HISS+SOC predicts that orthorhombic ordered RhCd0.5Hg1.5 in Cmmm, no. 65 ([010] axis strained by +3%, remaining dimensions unchanged) has a calculated bandgap energy of 0.00 eV. GLLB-SC gives zinc-blende magnesium selenide in F-43m, no. 216 a calculated bandgap energy of 5.03 eV. In experiments on MgSe (F-43m), the band gap is 4.05 eV (zinc blende, 300 K). TASK gives BiAsSe3 in R3m (at 2 GPa) a calculated bandgap energy of 0.69 eV. DD-RSH-CAM+SOC predicts that rhombohedral Cd1 Cl6 Na2 Pb1 in R3, no. 146 has a calculated bandgap energy of 5.63 eV.